Simulation summary

## triclinic Ba6Co5O15 in P1
r²SCAN+U results
Bader partial charge averaged over Ba sites: 1.60 e
Bader partial charge averaged over Co sites: 1.58 e
Bader partial charge averaged over O sites: -1.16 e

## triclinic TlCu2OsCl8 in P-1
r²SCAN+U+rVV10 results
Bader partial charge averaged over Tl sites: 0.80 e
Bader partial charge averaged over Cu sites: 0.77 e
Bader partial charge averaged over Os sites: 1.55 e
Bader partial charge averaged over Cl sites: -0.49 e

## orthorhombic V4AlC2 in Cmcm
r2SCAN results
Bader partial charge averaged over V sites: 0.96 e
Bader partial charge averaged over Al sites: -0.23 e
Bader partial charge averaged over C sites: -1.80 e

## orthorhombic C10H6O4N4 in Fmmm
r²SCAN+rVV10 results
Bader partial charge averaged over C sites: 0.61 e
Bader partial charge averaged over H sites: 0.41 e
Bader partial charge averaged over O sites: -1.24 e
Bader partial charge averaged over N sites: -0.91 e

## tetragonal MnNi12Sn3 in P4/mmm
r2SCAN results
Bader partial charge averaged over Mn sites: 0.69 e
Bader partial charge averaged over Ni sites: -0.20 e
Bader partial charge averaged over Sn sites: 0.57 e

## tetragonal Hf3TiZn4 in P4/mmm
r2SCAN results
Bader partial charge averaged over Hf sites: 1.06 e
Bader partial charge averaged over Ti sites: 1.08 e
Bader partial charge averaged over Zn sites: -1.06 e

## orthorhombic Ho3Ag4Sn4 in Immm
r2SCAN results
Bader partial charge averaged over Ho sites: 1.57 e
Bader partial charge averaged over Ag sites: -0.52 e
Bader partial charge averaged over Sn sites: -0.66 e

## orthorhombic Fr2LiInAs2 in Ibam
r²SCAN+rVV10 results
Bader partial charge averaged over Fr sites: 0.68 e
Bader partial charge averaged over Li sites: 0.88 e
Bader partial charge averaged over In sites: 0.65 e
Bader partial charge averaged over As sites: -1.45 e

## rhombohedral InHfSe2 in R3m
r²SCAN+rVV10 results
Bader partial charge averaged over In sites: 0.37 e
Bader partial charge averaged over Hf sites: 1.95 e
Bader partial charge averaged over Se sites: -1.16 e

## monoclinic Ni3Pt2Zn4 in C2/m
r2SCAN results
Bader partial charge averaged over Ni sites: 0.01 e
Bader partial charge averaged over Pt sites: -0.92 e
Bader partial charge averaged over Zn sites: 0.45 e

## orthorhombic CaZnH4 in Cmcm
r2SCAN results
Bader partial charge averaged over Ca sites: 1.54 e
Bader partial charge averaged over Zn sites: 0.68 e
Bader partial charge averaged over H sites: -0.55 e

## triclinic Re2TeSe2S in P-1
r²SCAN+rVV10 results
Bader partial charge averaged over Re sites: 0.75 e
Bader partial charge averaged over Te sites: 0.01 e
Bader partial charge averaged over Se sites: -0.46 e
Bader partial charge averaged over S sites: -0.60 e

## CuAlSe2 in R3m
r2SCAN results
Bader partial charge averaged over Cu sites: 0.39 e
Bader partial charge averaged over Al sites: 2.15 e
Bader partial charge averaged over Se sites: -1.27 e

## monoclinic Tl5US5 in C2/m
r²SCAN+rVV10 results
Bader partial charge averaged over Tl sites: 0.56 e
Bader partial charge averaged over U sites: 2.14 e
Bader partial charge averaged over S sites: -0.99 e

## orthorhombic Cs2KU2O7 in Cmcm
r²SCAN+U results
Bader partial charge averaged over Cs sites: 0.85 e
Bader partial charge averaged over K sites: 0.86 e
Bader partial charge averaged over U sites: 2.91 e
Bader partial charge averaged over O sites: -1.20 e

## Rb5Hf2F13 in C2/m
r2SCAN results
Bader partial charge averaged over Rb sites: 0.92 e
Bader partial charge averaged over Hf sites: 2.91 e
Bader partial charge averaged over F sites: -0.80 e

## Sc2FeZn6 in C2/m
r2SCAN results
Bader partial charge averaged over Sc sites: 1.54 e
Bader partial charge averaged over Fe sites: -0.31 e
Bader partial charge averaged over Zn sites: -0.46 e

## C2H8Cl2N4NiS2 in Cc
r²SCAN+rVV10 results
Bader partial charge averaged over Ni sites: 0.94 e
Bader partial charge averaged over C sites: 1.05 e
Bader partial charge averaged over N sites: -1.30 e
Bader partial charge averaged over H sites: 0.48 e
Bader partial charge averaged over S sites: -0.15 e
Bader partial charge averaged over Cl sites: -0.67 e

## tetragonal Sc5Mg2Rh2Ag in P4/mbm
r2SCAN results
Bader partial charge averaged over Sc sites: 1.36 e
Bader partial charge averaged over Mg sites: 0.62 e
Bader partial charge averaged over Rh sites: -3.04 e
Bader partial charge averaged over Ag sites: -1.95 e

## rhombohedral NiGa2SnO6 in R3
r²SCAN+U results
Bader partial charge averaged over Ni sites: 1.35 e
Bader partial charge averaged over Ga sites: 1.99 e
Bader partial charge averaged over Sn sites: 2.54 e
Bader partial charge averaged over O sites: -1.31 e

## Ba2CaZn3F12 in R-3m
r2SCAN results
Bader partial charge averaged over Ba sites: 1.74 e
Bader partial charge averaged over Ca sites: 1.74 e
Bader partial charge averaged over Zn sites: 1.51 e
Bader partial charge averaged over F sites: -0.81 e

## tetragonal Ba2PdAl4Si3 in P-4m2
r2SCAN results
Bader partial charge averaged over Ba sites: 1.17 e
Bader partial charge averaged over Pd sites: -1.75 e
Bader partial charge averaged over Al sites: 1.40 e
Bader partial charge averaged over Si sites: -2.06 e

## Hf2CoIn in C2/m
r2SCAN results
Bader partial charge averaged over Hf sites: 1.18 e
Bader partial charge averaged over Co sites: -1.63 e
Bader partial charge averaged over In sites: -0.73 e

## triclinic MgCrV(PO4)2F2 in P1
r²SCAN+U results
Bader partial charge averaged over Mg sites: 1.78 e
Bader partial charge averaged over Cr sites: 2.03 e
Bader partial charge averaged over V sites: 2.06 e
Bader partial charge averaged over P sites: 3.89 e
Bader partial charge averaged over O sites: -1.52 e
Bader partial charge averaged over F sites: -0.76 e